{"formula": "TaMo5", "sg": "Cmmm", "xc": "MS1", "density of states within about 0.2 eV of the Fermi level [states/eV per atom]": 0.488}
{"formula": "MgZn3Te3Se", "sg": "Amm2", "xc": "r2SCAN+rVV10", "volume [Å³/atom]": 27.9}
{"formula": "ordered W0.5Mo0.5Al", "sg": "Cmmm", "xc": "DFT-HSE06", "density of states within about 0.2 eV of the Fermi level [states/eV per atom]": 0.460, "mean Fermi velocity [10⁵ m/s]": 8.128}
{"formula": "BeInAlTe4", "sg": "I-4", "xc": "mTASK", "electron effective mass [m_e]": 0.27}
{"formula": "Rb2Sc2F4Br3Cl", "sg": "I4mm", "xc": "DD-RSH-CAM", "computed band gap [eV]": 7.77}
{"formula": "Fe9Ge", "sg": "C2/m", "case": "pressurized to 5 GPa", "xc": "DFT (LDA)", "magnetic moment [μB/atom]": 1.98}
{"formula": "KNa2Sb", "sg": "Fm-3m", "case": "(001)-plane biaxial strain: -1.6%", "xc": "DFT (LDA)", "computed band gap [eV]": 0.98, "experiment": "unstrained KNa2Sb (Fm-3m): band gap = 1.0 eV"}
{"formula": "V3Zn", "sg": "Cmmm", "xc": "DFT-HSE06", "formation energy [eV/atom]": -0.05}
{"formula": "LiBa2AgAs2", "sg": "P-6m2", "xc": "PET-OMAD-S+D3(BJ) (machine-learned potential)", "remark": "without LO-TO splitting", "highest zone-center phonon [cm-1]": 361}
{"formula": "CdSnSb2", "sg": "I-42d", "case": "(100)-plane biaxial strain: +2.4%", "xc": "DFT-HSE06", "energy relative to the unstrained cell [meV/atom]": 7.712, "mean in-plane stress, positive in tension [GPa]": 1.254}
{"formula": "Sc2YAlN4", "sg": "P4mm", "case": "on the lattice of Sc2InAlN4", "xc": "DFT-HSE06", "computed smallest direct gap [eV]": 0.864}
{"formula": "PtCuAl", "sg": "P-3m1", "xc": "EAM (force field)", "remark": "without LO-TO splitting", "highest zone-center phonon [cm-1]": 282}
{"formula": "SrCaMgAsBi", "sg": "Cmc2_1", "xc": "DFT (LDA)", "lowest optical phonon at the zone centre (negative if imaginary) [cm⁻¹]": 43.14}
{"formula": "Ti3Mo2Rh", "sg": "P4/mmm", "xc": "DFT-HSE06", "computed band gap [eV]": 0.00}
{"formula": "Li2MgGeTe4", "sg": "I-4", "case": "(001)-plane biaxial strain: +2%", "xc": "DFT (LDA)", "volume [Å³/atom]": 30.4}
{"formula": "Ba2AuAs", "sg": "R3m", "xc": "PET-OMAD-S (machine-learned potential)", "remark": "without LO-TO splitting", "highest zone-center phonon [cm-1]": 136}